First-principles data

DFT (PBEsol) predicts that Ti3Sr2BaO9 (P-3m1) has an electron effective mass m* of 0.55 mₑ.
PW91 gives GaInO3 (R-3) an electron effective mass m* of 0.17 mₑ.
DFT-LDA predicts that Ag3LiH4F8 (R-3m) has an electron effective mass m* of 0.60 mₑ.
DFT (PBE) gives ZrSiC2 (P63mc) an electron effective mass m* of 0.23 mₑ.
DFT (PBE) gives alpha-PbO2-type zinc fluoride an electron effective mass m* of 0.42 mₑ.
WC predicts that AlGaInP3 (Imm2) (remark: doubtful) has an electron effective mass m* of 0.16 mₑ.
PBE+D3(BJ) predicts that Ge2CO2 (I-4m2) has an electron effective mass m* of 0.27 mₑ.
DFT (PBE) predicts that ScBN2 (Pna21) has an electron effective mass m* of 0.99 mₑ.
DFT-LDA gives MoSSe (P-6m2) (+2% biaxial strain in the (0001) plane) (remark: doubtful: the gap is so narrow that the bands may be inverted) an electron effective mass m* of 0.56 mₑ.
DFT (PBEsol) predicts that Sr2OCl2 (Cmmm) has an electron effective mass m* of 0.60 mₑ.
GLLB-SC gives Cd3ZnSe4 (Pm) an electron effective mass m* of 0.10 mₑ.
DFT (PBEsol) predicts that ScGa3O6 (P-3m1) (on the lattice of ScIn3O6) has an electron effective mass m* of 0.21 mₑ.
rev-vdW-DF2 gives B12GeC2 (Cm) (remark: doubtful) an electron effective mass m* of 0.44 mₑ.
DFT (PBEsol) predicts that YGaSc2Al2N6 (C2) (at 6 GPa) (remark: doubtful) has an electron effective mass m* of 0.39 mₑ.
DFT (PBE) predicts that MgSnSeTe (P3m1) (in the PbMgSeTe lattice) has an electron effective mass m* of 0.38 mₑ.
PBEsol+D3(BJ) predicts that potassium hexabromoselenate (K2SeBr6) (Fm-3m) (uniaxial strain ε = -1% along [110]) (remark: doubtful) has an electron effective mass m* of 0.25 mₑ.